Calculated properties

Q: What does transition-state theory on r2SCAN+rVV10 give for MoCl5 adsorbed on a full inhibitor layer of 1,3-dimethylimidazol-2-ylidene (bound by IMe + H* → C5H9N2*; 0.7 per nm²) on a-SiO2 (4.1 OH/nm²) (1.45 nm² supercell, gas pressure 10 Pa) (remark: not checked against measurements; one patch of a glass that a learned potential made; the slab has a lower form; with estimated vibrations)?
A: The log10(equilibrium coverage) of the molecularly adsorbed species at 400 °C, as a fraction of sites and with reactions neglected is 0.0.